Simulation summary

Zr₄CuAs (space group No. 124) | DFT-r2SCAN | a-axis length 6.555 angstrom | lattice parameter c 5.454 angstrom
LaIr₂Al₂, thin (100)-oriented layer, slab thickness of about 8 Å, surface indexed in the ordered cell | HISS | electronic DOS in a window of about ±0.2 eV centered on the Fermi energy 0.451 states/eV per atom